Calculated properties

LDA gives PuOI (space group #129) (remark: doubtful) an electronic density of states near the Fermi level (within about 0.2 eV) of 2.070 states/eV per atom and a degree of spin polarisation around E$_{F}$ of 100 %.
OFR2 gives MgLa2Co2 (space group P4/mbm) an electronic density of states near the Fermi level (within about 0.2 eV) of 1.066 states/eV per atom.
HSE06 predicts that BaPd2GaSb (space group P4/nmm) has an electronic density of states near the Fermi level (within about 0.2 eV) of 0.455 states/eV per atom.
LDA gives a (100)-cut slab of GaIr$_{2}$Ta (film thickness ca. 8 Å, Miller indices {110} referred to the underlying tetragonal lattice) (remark: doubtful) an electronic density of states near the Fermi level (within about 0.2 eV) of 0.651 states/eV per atom.
r²SCAN gives Hf4C2SbAs (space group P-6m2) an electronic density of states near the Fermi level (within about 0.2 eV) of 0.481 states/eV per atom.
PBEsol gives a (100) film of YbRu2Si2 (about 8 Å thick, with Fe for the outermost Ru) (remark: doubtful) an electronic density of states near the Fermi level (within about 0.2 eV) of 1.716 states/eV per atom.
HISS gives a (101)-oriented surface of NiNb$_{4}$P (space group #124) (thickness t = 5.8 Å) an electronic density of states near the Fermi level (within about 0.2 eV) of 0.735 states/eV per atom.
HSE06 predicts that a (110)-oriented surface of CuPt$_{2}$Co (space group #123) (thickness t = 3.8 Å) (remark: doubtful: the cells may be in different spin or electronic states, so their differences needn't come from the stated change) has an electronic density of states near the Fermi level (within about 0.2 eV) of 0.326 states/eV per atom, a degree of spin polarisation around E$_{F}$ of -12.17 % and a maximum spin magnetic moment on a single atom of 2.520 μ_B.